## bare Mo(110) surface, surface Mo atom (bonded to 10 Mo, and to N of the adsorbate; 0.1 Å above the adsorbate-free surface's top heavy atom) beside intact adsorbed SiMe3(NMe2), adsorbate coverage of 0.89 per nm²
PBEsol ΔSCF on r²SCAN+rVV10 geometries results
remark: its lab check passed, but had no case like this; at best metastable, as a reacted form is lower
E_B(Mo 3d5/2) (E_F = 0, calibrated to one experimental line): 227.79 eV
Mo 3d5/2 chemical shift referenced to the substrate's own Mo 3d5/2 line: -0.10 eV